DFT results

| compound | space group | case | functional | Bader charge of Zr (ground state) [e] | change in the Bader charge of Zr (from the perfect crystal) [e] |
|---|---|---|---|---|---|
| monoclinic ZrO2 | P21/c | Si on Zr's site, charge 0, atom: Zr with 7 O at 2.02 to 2.28 Å, 3.9 Å from the defect | r2SCAN | 2.67 | 0.01 |